Sn3Au5La2 (space group P-4m2), (001) surface, slab: large by r2SCAN → *COOH adsorption energy ΔE from r2SCAN -0.20 eV
Al3Fe4Ge (space group P4/mmm), (110) surface by r2SCAN → *COOH adsorption energy ΔE from r2SCAN -1.68 eV, *HCOO adsorption energy ΔE from r2SCAN -2.07 eV, ΔE_ad(COOH) − ΔE_ad(HCOO) from DFT with r²SCAN 0.394 eV
BiTi3Te (space group P4/nmm), (001) surface, slab: large by r2SCAN → *COOH adsorption energy ΔE from r2SCAN 1.11 eV, *HCOO adsorption energy ΔE from r2SCAN -0.18 eV, ΔE_ad(COOH) − ΔE_ad(HCOO) from DFT with r²SCAN 1.281 eV
InAu11Sr (space group C2/m), (110) surface, slab: large by r2SCAN → *COOH adsorption energy ΔE from r2SCAN -1.55 eV, *HCOO adsorption energy ΔE from r2SCAN -1.93 eV, ΔE_ad(COOH) − ΔE_ad(HCOO) from DFT with r²SCAN 0.378 eV